First-principles data

Compound & Method & Remark & Shortest bond from adsorbate Br to surface Ti [Å] & Shortest bond from adsorbate Si to surface Ti [Å] & Shortest bond from adsorbate Si to surface Si [Å] & Longest Br-Si bond length within the adsorbate [Å] \\
\hline
SiBr3 adsorbed on Si/Ti-terminated C54-TiSi2(131) (axes a < b < c) & rev-vdW-DF2 & some starts fell apart, so it may be short-lived & 2.53 & 2.54 & 2.83 & 2.62 \\